Simulation summary

HSE06 hybrid DFT gives the Y–H complex (Y_Zr–H_i) in ordered Hf0.5Zr0.5O2 (Pc) (polar orthorhombic phase, Hf and Zr in alternate (001) planes, charge +1, spin 1/2, about C1 symmetry, nucleus: O with 2 Hf at 2.08 to 2.13 Å, 1 Zr at 2.21 Å and 1 Y at 3.02 Å, 2.72 Å from the atom with the most spin) (remark: a lower, rearranged state exists) an isotropic ¹⁷O HFCC of -7.57 MHz, an electron–nuclear dipolar coupling constant T for ¹⁷O (A∥ = A_iso + 2T) of -7.89 MHz, a nuclear quadrupole coupling constant of ¹⁷O of 0.81 MHz, an asymmetry parameter η of 0.62, an atomic spin population (Voronoi partitioning) of 0.044 electrons and a Ns↑ − Ns↓ in the atom's PAW sphere of 0.001 electrons.